DFT results

## ZrTa2 (space group Fd-3m)
DFT-r2SCAN results
magnetisation: 0.18 T
spin polarisation at Fermi level: -30 %

## Mg2Zr4Ti (space group Cmmm)
DFT-r2SCAN results
electrons per atom (filled shells, Zr 4d): 3.2
band centre from the Fermi level (filled shells, Zr 4d): -1.40 eV
electrons per atom (filled shells, Ti 3d): 2.8
band centre from the Fermi level (filled shells, Ti 3d): -1.16 eV

## K2BaZn2Se4 (space group C2/m)
r²SCAN+rVV10 results
field gradient Vzz (K): 1.12 ×10²¹ V/m²
field gradient's asymmetry (K): 0.22
quadrupole coupling size (K): 1.63 MHz
highest NQR line (K): 0.821 MHz
field gradient Vzz (Ba): 11.1 ×10²¹ V/m²
field gradient's asymmetry (Ba): 0.87

## Na2TlCeSe4 (space group P2/m)
r²SCAN+rVV10 results
magnetisation: 0.038 T
spin polarisation at Fermi level: 83 %

## CsLu(BH4)4 (space group I41/a)
DFT-r2SCAN results
mean Bader basin volume (Cs): 41.1 Å³
mean Bader basin volume (Lu): 12.8 Å³
mean Bader basin volume (B): 4.0 Å³
mean Bader basin volume (H): 10.9 Å³

## Er2Ru2O7 (space group Fd-3m)
DFT-r2SCAN results
elastic constant (C11): 357 GPa
elastic constant (C12): 146 GPa
elastic constant (C44): 96.6 GPa

## La4Au3Ge (space group Pmm2)
DFT-r2SCAN results
volume: 27.8 Å³/atom

## KHgPd2F8 (space group P-1)
DFT-r2SCAN results
plasma frequency: 0.49 eV
rms Fermi velocity: 0.96 ×10⁵ m/s
resistivity times mean free path: 214 ×10⁻¹⁶ Ω m²
lowest plasma frequency: 0.06 eV
highest plasma frequency: 0.81 eV
resistivity times mean free path along best axis: 79.2 ×10⁻¹⁶ Ω m²

## Fr2PbCl4 (space group I4/mmm)
r²SCAN+rVV10 shifted to the HSE06 gap results
refractive index at 589 nm (across c): 1.89
refractive index at 589 nm (along c): 1.83

## Cs3Ag2PdF9 (space group P-3m1)
DFT-r2SCAN results
electrons per atom (filled shells, Cs 5p): 5.9
band centre from the valence band top (filled shells, Cs 5p): -6.66 eV
electrons per atom (filled shells, Ag 4d): 9.7
band centre from the valence band top (filled shells, Ag 4d): -1.97 eV
electrons per atom (filled shells, Pd 4d): 7.9
band centre from the valence band top (filled shells, Pd 4d): -3.86 eV

## SrZrNi10 (space group Pmmm)
DFT-r2SCAN results
states at the Fermi level: 0.76 per eV per atom

## Fe3Zn4 (space group I4/mmm)
DFT-r2SCAN results
plasma frequency: 6.40 eV
rms Fermi velocity: 7.98 ×10⁵ m/s
resistivity times mean free path: 11.2 ×10⁻¹⁶ Ω m²
lowest plasma frequency: 5.98 eV
highest plasma frequency: 6.61 eV
resistivity times mean free path along best axis: 9.79 ×10⁻¹⁶ Ω m²

## Cr2V4O13 (space group P2_1/c)
r²SCAN+U results
elastic constant (C46): 9.3 GPa

## In2(BF4)F (space group Cm)
r²SCAN+rVV10 results
mean Bader charge (In): 0.86 e
mean Bader charge (B): 2.52 e
mean Bader charge (F): -0.85 e

## Cu3Zn3Te2O12 (space group I2_13)
r²SCAN+U results
energy above hull: 24 meV/atom
density: 6.28 g/cm³
formation energy with spin-orbit coupling: -1.236 eV/atom

## K2SrNpO4 (space group P2/m)
r²SCAN+U results
energy above hull: 2 meV/atom
density: 5.51 g/cm³

## Pd3S2 (space group C2/c)
DFT-r2SCAN results
states at the Fermi level: 0.45 per eV per atom

## AuAlS2 (space group C2/c)
DFT-r2SCAN results
energy above hull: 37 meV/atom
cohesive energy: 4.05 eV/atom
density: 6.31 g/cm³
formation energy with spin-orbit coupling: -0.810 eV/atom

## TbPdSb2 (space group P4/nmm)
DFT-r2SCAN results
formation energy: -0.89 eV/atom

## Cs2KGaF6 (space group Fm-3m)
DFT-r2SCAN results
distance to the next valence band: 0.00 eV

## Cr2IrB2 (space group Immm)
DFT-r2SCAN results
mean Bader charge (Cr): 1.05 e
mean Bader charge (Ir): -1.13 e
mean Bader charge (B): -0.49 e

## C13H9N3O4Se (space group P-1)
r²SCAN+rVV10 shifted to the HSE06 gap results
refractive index at long wavelengths: 1.94
electronic permittivity: 3.76
refractive index at 589 nm: 2.05
birefringence at long wavelengths: 0.643
birefringence at 589 nm: 0.784
Abbe number: 10

## Ra4YIr3O12 (space group R-3m)
DFT-r2SCAN results
field gradient Vzz (Y): 1.34 ×10²¹ V/m²
field gradient's asymmetry (Y): 0.00

## CsRbMgF4 (space group I4mm)
DFT-r2SCAN results
quadrupole coupling size (Rb): 7.78 MHz
highest NQR line (Rb): 3.89 MHz
field gradient Vzz (Mg): -1.29 ×10²¹ V/m²
field gradient's asymmetry (Mg): 0.00
quadrupole coupling size (Mg): 6.20 MHz
highest NQR line (Mg): 1.86 MHz